Computed values

Task: estimate the PBEsol result for Ca₆Li₂O₁₁Sc₄ (No. 166).
Answer: bulk modulus 102 GPa

Q: What does r2SCAN give for Ba₂O₁₆Se₇ (No. 1)?
A: The energy of formation is -1.23 eV/atom.

Task: estimate the r2SCAN result for Ba₂O₅V₂ (No. 123).
Answer: shear modulus 64 GPa and Young's modulus 165 GPa

Q: What does r2SCAN give for As₄CoCu₃Si₄Zr₄ (No. 111)?
A: The volume is 16.1 Å³/atom.

Task: estimate the HSE06, on the structure from r²SCAN+D4, of the electrons alone, at long wavelengths result for tellurium disulfide (No. 166).
Answer: birefringence in HSE06 1.707 and refractive index in HSE06 3.694

Q: What does HSE06 give for NiAs-type magnesium selenide?
A: The calculated band gap is 3.35 eV.
In the lab, MgSe (zinc blende, F-43m) shows a band gap of 4.05 eV (300 K).

Task: estimate the r2SCAN result for InO₆Sc₃ (No. 206).
Answer: density 4.70 g/cm³, energy above competing phases 21 meV/atom and cohesive energy 6.49 eV/atom

Q: What does HSE06 give for Cd₆O₈Pb (No. 225)?
A: The energy of formation is -0.98 eV/atom.

Q: What does r²SCAN+rVV10, without spin-orbit coupling, at 300 K give for Cs₂Pd₃PtSe₆ (No. 166)?
A: The density-of-states mass of the electrons is 1.96 mₑ and the density-of-states mass of the holes is 11.65 mₑ.

Q: What does r²SCAN+U+rVV10 give for nickel dioxide (No. 12)?
A: The shear modulus is 111 GPa and the Young's modulus is 283 GPa.

Task: estimate the r²SCAN+rVV10 result for Mn₆S₉Sb₂ (No. 162).
Answer: shear modulus 39 GPa and Young's modulus 99 GPa

Q: What does r2SCAN give for V6AlAs (F4132)?
A: The volume is 13.4 Å³/atom.

Task: estimate the r2SCAN result for Pd₂SrZn₂ (No. 139).
Answer: volume 19.9 Å³/atom

Task: estimate the TASK result for indium(III) selenide (No. 186).
Answer: calculated band gap 0.94 eV
When In2Se3 (phase not stated) is measured, the band gap is 1.25 eV (298 K).

Task: estimate the r²SCAN with independent particles and HSEsol's gap, where absorption reaches 1 per μm result for AlAs₄GaSiZn (No. 82) (gap: own, wavelength: 589, thickness: 500) (remark: 0.42 eV above the gap).
Answer: photon energy at which absorption reaches 1 per μm 2.22 eV

Task: estimate the HSE06 result for O₈Ra₆Th (No. 225).
Answer: calculated band gap 3.57 eV